Within r2SCAN, FeCoB2 (space group I-4m2) is found to have an electronic DOS in a window of about ±0.2 eV centered on the Fermi energy of 0.310 states/eV per atom, a spin polarization P close to the Fermi level of -34.68 % and a maximum spin magnetic moment on a single atom of 1.990 μ_B.
LaMnPS (space group P4/nmm) (at 8 GPa) was studied in PW91, where its electronic DOS in a window of about ±0.2 eV centered on the Fermi energy equals 0.440 states/eV per atom, its spin polarization P close to the Fermi level equals -2.36 % and its maximum spin magnetic moment on a single atom equals 1.689 μ_B.
Within PBEsol, NbAl2 intermetallic (space group No. 191) is found to have an electronic DOS in a window of about ±0.2 eV centered on the Fermi energy of 0.584 states/eV per atom, an average Fermi velocity of 4.233 10⁵ m/s, a Hill shear modulus of 63.08 GPa, a modulus of elasticity (Hill average) of 164.5 GPa, a C11 of 197.3 GPa and a C12 of 125.8 GPa.
Within optB88-vdW, GeNiPt3Si3 (space group No. 6) is found to have an electronic DOS in a window of about ±0.2 eV centered on the Fermi energy of 0.306 states/eV per atom.
ordered InP0.25Sb0.75 (space group No. 156) was studied in SCAN, where its electronic DOS in a window of about ±0.2 eV centered on the Fermi energy equals 0.043 states/eV per atom.
Within r2SCAN, TaWCo6 (space group P-6m2) is found to have an electronic DOS in a window of about ±0.2 eV centered on the Fermi energy of 0.902 states/eV per atom.
Within PBE, YGaN2 (space group P4/mmm) (remark: doubtful) is found to have an electronic DOS in a window of about ±0.2 eV centered on the Fermi energy of 0.140 states/eV per atom.
Pd2AuIn2 intermetallic (space group No. 156) was studied in r2SCAN, where its electronic DOS in a window of about ±0.2 eV centered on the Fermi energy equals 0.368 states/eV per atom.
cobalt palladium telluride (CoPdTe4) (space group No. 10) was studied in LDA, where its electronic DOS in a window of about ±0.2 eV centered on the Fermi energy equals 0.416 states/eV per atom.
GePd2Pt2Si3 (space group No. 6) (-2.25% uniaxial strain along [010]) was studied in rSCAN, where its electronic DOS in a window of about ±0.2 eV centered on the Fermi energy equals 0.272 states/eV per atom.
Within r2SCAN, A15 Nb3Pt (space group Pm-3n) (+1% biaxial strain in the (001) plane) is found to have an electronic DOS in a window of about ±0.2 eV centered on the Fermi energy of 1.212 states/eV per atom, a strain energy of 4.446 meV/atom and a mean in-plane stress σ∥ (positive = tensile) of 4.350 GPa.
TaNi2 intermetallic (space group No. 139) was studied in r2SCAN, where its electronic DOS in a window of about ±0.2 eV centered on the Fermi energy equals 0.406 states/eV per atom and its average Fermi velocity equals 4.394 10⁵ m/s.
Ta6PtAl intermetallic (space group No. 200) was studied in PBEsol, where its electronic DOS in a window of about ±0.2 eV centered on the Fermi energy equals 1.188 states/eV per atom.
cubic NZr (+3% biaxial strain in the (001) plane) was studied in PBE, where its electronic DOS in a window of about ±0.2 eV centered on the Fermi energy equals 0.355 states/eV per atom, its average Fermi velocity equals 9.498 10⁵ m/s, its strain energy equals 35.92 meV/atom and its mean in-plane stress σ∥ (positive = tensile) equals 14.64 GPa.
Within rSCAN, rock-salt LuS is found to have an electronic DOS in a window of about ±0.2 eV centered on the Fermi energy of 0.407 states/eV per atom and an average Fermi velocity of 9.603 10⁵ m/s.
Fe4PtNi3 intermetallic (space group No. 123) was studied in PBEsol, where its electronic DOS in a window of about ±0.2 eV centered on the Fermi energy equals 0.653 states/eV per atom, its spin polarization P close to the Fermi level equals -35.06 % and its maximum spin magnetic moment on a single atom equals 2.625 μ_B.
AlZrN2 (space group R-3m) (on the lattice of AlMoN2) was studied in PBEsol, where its electronic DOS in a window of about ±0.2 eV centered on the Fermi energy equals 0.237 states/eV per atom and its average Fermi velocity equals 7.079 10⁵ m/s.
Within PBEsol, CHfNNb (space group No. 160) (-0.5% uniaxial strain along [0001]) is found to have an electronic DOS in a window of about ±0.2 eV centered on the Fermi energy of 0.325 states/eV per atom, an average Fermi velocity of 6.831 10⁵ m/s, a strain energy of 0.339 meV/atom and a stress along the uniaxial loading direction (positive for tension) of -1.899 GPa.
Within PBEsol, Mg7V intermetallic (space group No. 225) (remark: not the ground state) is found to have an electronic DOS in a window of about ±0.2 eV centered on the Fermi energy of 0.760 states/eV per atom, a spin polarization P close to the Fermi level of 9.91 % and a maximum spin magnetic moment on a single atom of 2.379 μ_B.
zinc telluride (ZnTe) (space group No. 194) (on the lattice of MnTe) was studied in PW91, where its electronic DOS in a window of about ±0.2 eV centered on the Fermi energy equals 0.269 states/eV per atom and its average Fermi velocity equals 4.869 10⁵ m/s.
α-Si2W (+2% biaxial strain in the (001) plane) was studied in revTPSS, where its electronic DOS in a window of about ±0.2 eV centered on the Fermi energy equals 0.087 states/eV per atom.
Within PBE, γ-CuTi (space group No. 129) (+2.25% biaxial strain in the (001) plane) is found to have an electronic DOS in a window of about ±0.2 eV centered on the Fermi energy of 0.604 states/eV per atom and an average Fermi velocity of 3.740 10⁵ m/s.
Within r2SCAN, LaNi2PbSi (space group I4mm) is found to have an electronic DOS in a window of about ±0.2 eV centered on the Fermi energy of 0.744 states/eV per atom.
Within LDA, a two-dimensional (2D) nanosheet of titanium selenide (TiSe2) is found to have an electronic DOS in a window of about ±0.2 eV centered on the Fermi energy of 0.318 states/eV per atom.